LAK predicts that Sn2OF5 (C2/m, #12) (remark: doubtful: it includes the strain energy of another functional's geometry) has a formation energy of -2.62 eV per atom.